We ran r²SCAN+rVV10 on initially bare amorphous InGaZnO4, after replacing 7.7 O per nm² by 2 Cl each (1.16 nm² cell) (remark: a rebuilt layer, which a real surface needn't reach; from a provisional projection; one patch of a glass that a learned potential made) and found that its mean ICOHP of the intact back bonds to O before the modification (surface Ga bonded to 1 Cl of the added atoms) is -5.89 eV and its mean ICOHP of the intact back bonds to O after the modification (surface Ga bonded to 1 Cl of the added atoms) is -5.72 eV.